Calculated properties

compound	symmetry	system	method	remark	result
a-Si$_{3}$N$_{4}$ surface bearing 4.3 NH$_{2}$ groups and 4.3 NH groups per nm²	-	reaction N-H* + SiH3(nBu) → N-SiH2(nBu)* + H2 (SiH3(nBu) = butylsilane), 1.16 nm² cell	rev-vdW-DF2//r2SCAN+rVV10	r2SCAN+rVV10 missed its lab check on barriers; its edge-sharing tetrahedra may be unusually reactive; one patch of a glass that a learned potential made; the slab has a lower form	activation energy E$_{a}$ referenced to the adsorbed state 1.52 eV; E$_{TS}$ relative to the separated reactants 0.93 eV
Si nitride Si-N bond cleavage by F⁻ (Si(OH)$_{2}$F-NHSiH$_{3}$ cluster, water as solvent)	-	3 further explicit waters, etchant at 1 mol/L, associative path	ωB97M-V/SMD//B3LYP-D4	this method missed its lab check; the change with temperature is unreliable; ωB97M-V's Si-N barriers are far below those from measured etch rates	effective activation Gibbs energy at 80 °C (maximum rise above the lowest preceding minimum, reactants included) 71.1 kJ/mol; log10 of the pseudo-first-order Eyring rate constant per bond in s⁻¹ at 80 °C and 1 mol/L etchant 2.4
aluminum nitride (AlN)	No. 186	substitutional Sn on the N site at the (11-20) prismatic stacking fault, with a shift of 1/2[1-101], charge -1	DFT-r2SCAN	-	Bader charge of Sn at the site nearest the fault plane -2.64 e; nearest-neighbour distance of Sn at the site closest to the fault plane 2.34 Å; Bader charge of Sn far from the fault -2.70 e; nearest-neighbor distance of Sn far from the fault 2.331 Å
gaseous (SiF3)2O⁺	-	doublet, cation of: hexafluorodisiloxane	ωB97X-D3(BJ)	-	shortest Si–F bond distance 1.539 Å; largest silicon–fluorine bond length 1.546 Å; Si–O bond length 1.779 Å